Simulation summary

C₇H₅N₃O [P2₁/c]; r2SCAN+rVV10; heat of formation 0.06 eV per atom
CuPO₃ [R3̄]; r²SCAN; heat of formation -1.70 eV per atom
Sn₂Cs₃I₂Cl₅ [I4/mmm]; r2SCAN+rVV10; heat of formation -1.64 eV per atom
Mo₂Gd₂C₃ [C2/m]; r²SCAN; heat of formation -0.38 eV per atom